## tetragonal La4Ag3Zn [P4/mmm]
DFT (PBEsol) results
density of states N(E) averaged over approximately EF ± 0.2 eV: 1.019 states/eV per atom
G_VRH: 16.37 GPa
polycrystalline Young's modulus (Hill): 44.75 GPa
C11: 69.29 GPa
C12: 51.87 GPa
C13: 50.36 GPa

## cubic NbRu2Al [Fm-3m], +0.5% uniaxial strain along [111]
DFT-LDA results
density of states N(E) averaged over approximately EF ± 0.2 eV: 0.082 states/eV per atom

## cubic NbW2Mo [Fm-3m]
r2SCAN-L results
density of states N(E) averaged over approximately EF ± 0.2 eV: 0.447 states/eV per atom
average vF: 7.706 10⁵ m/s

## Ti3In5 [Pmmm]
TM results
density of states N(E) averaged over approximately EF ± 0.2 eV: 0.599 states/eV per atom

## rhombohedral Ti2InS [R3m]
WC results
density of states N(E) averaged over approximately EF ± 0.2 eV: 0.820 states/eV per atom
average vF: 2.522 10⁵ m/s

## tetragonal CaAuZn3 [I4mm]
HSE12s results
density of states N(E) averaged over approximately EF ± 0.2 eV: 0.423 states/eV per atom

## trigonal PdTeSe [P3m1]
sX-LDA results
density of states N(E) averaged over approximately EF ± 0.2 eV: 0.363 states/eV per atom
average vF: 6.693 10⁵ m/s

## SrCdAgSn2 [I-4m2]
MS0 results
density of states N(E) averaged over approximately EF ± 0.2 eV: 0.219 states/eV per atom

## tetragonal LaFe2Ge2 [I4/mmm]
TASK results
density of states N(E) averaged over approximately EF ± 0.2 eV: 0.657 states/eV per atom

## LuIn2Al [P4/mmm]
vdW-DF2 results
density of states N(E) averaged over approximately EF ± 0.2 eV: 0.422 states/eV per atom
G_VRH: 18.83 GPa
polycrystalline Young's modulus (Hill): 49.33 GPa
C11: 68.32 GPa
C12: 29.95 GPa
C13: 31.66 GPa

## HfPdGa [P-6m2]
mBEEF results
density of states N(E) averaged over approximately EF ± 0.2 eV: 0.574 states/eV per atom
average vF: 4.850 10⁵ m/s

## TaCo2 [Cmmm]
DFT (PBEsol) results
density of states N(E) averaged over approximately EF ± 0.2 eV: 0.543 states/eV per atom

## Ti3Si [I4/mmm]
DFT (r2SCAN) results
density of states N(E) averaged over approximately EF ± 0.2 eV: 0.803 states/eV per atom
average vF: 2.835 10⁵ m/s
Drude plasma energy ħω_p averaged over directions: 3.689 eV
ab-plane unscreened plasma frequency: 3.933 eV
free-carrier plasma energy in the c direction: 3.144 eV
direction-averaged ρλ: 12.87 10⁻¹⁶ Ω m²

## orthorhombic LaYPtZn [Amm2]
hybrid DFT (HSE06) results
density of states N(E) averaged over approximately EF ± 0.2 eV: 0.726 states/eV per atom
average vF: 3.472 10⁵ m/s

## tetragonal Ti2NbZn [I4/mmm]
rev-vdW-DF2 results
density of states N(E) averaged over approximately EF ± 0.2 eV: 1.100 states/eV per atom
average vF: 2.710 10⁵ m/s

## tetragonal Sc2Se [I4/mmm], on the lattice of Sc2Te
rMS-RPBEl results
density of states N(E) averaged over approximately EF ± 0.2 eV: 0.934 states/eV per atom